Formula & System & Theory & Remark & Result \\
\hline
SiO2 & (0001) film, about 7 Å thick, with S for the outermost O & rSCAN & - & VBM depth below vacuum 7.5 eV \\
cubic GaN(110) & 7.9 Å film & PBEsol+D3(BJ) & doubtful: it includes the strain energy of another functional's geometry & surface energy γ 2.5 J/m2 \\